First-principles data

Crystal; Symmetry; Functional; Result; experimental value
tetragonal PbGe2; No. 141; r2SCAN; "density 6.78 g cm⁻³; decomposition energy (negative if stable) 207 meV/atom; cohesive energy of the solid 3.32 eV atom⁻¹; D(EF) 0.13 per eV per atom"; -
orthorhombic TiZnK2Se4; No. 21; r2SCAN+rVV10; "density 4.00 g cm⁻³; decomposition energy (negative if stable) 53 meV/atom; cohesive energy of the solid 3.65 eV atom⁻¹"; -
orthorhombic Li3AuO2H2; No. 59; r2SCAN+D4; "density 4.39 g cm⁻³; decomposition energy (negative if stable) 122 meV/atom"; -
hexagonal lithium zinc arsenide; No. 186; r2SCAN; "density 4.91 g cm⁻³; decomposition energy (negative if stable) 34 meV/atom; cohesive energy of the solid 2.57 eV atom⁻¹"; LiZnAs (zincblende, F-43m): density = 4.58 g/cm³
KWO2N; C2/c; r2SCAN+rVV10; "density 4.99 g cm⁻³; decomposition energy (negative if stable) 50 meV/atom; cohesive energy of the solid 5.74 eV atom⁻¹"; -
hexagonal Ga2In3NiY3; No. 189; r2SCAN; "density 6.94 g cm⁻³; cohesive energy of the solid 4.02 eV atom⁻¹; D(EF) 0.277 per eV per atom"; -
tetragonal Bi2YO4Cl; No. 123; r2SCAN; "density 7.52 g cm⁻³; decomposition energy (negative if stable) -78 meV/atom; cohesive energy of the solid 4.90 eV atom⁻¹"; -
Hf2TcIr; Amm2; r2SCAN; "density 15.11 g cm⁻³; decomposition energy (negative if stable) 442 meV/atom; cohesive energy of the solid 7.01 eV atom⁻¹; D(EF) 0.75 per eV per atom"; -